Al3MgRh4 (No. 65) was studied in PET-MAD-S 1.6 (machine-learned potential), where its average volume per atom equals 14 Å3/atom. Cr7Sn (No. 200) was studied in TM, where its average volume per atom equals 12 Å3/atom.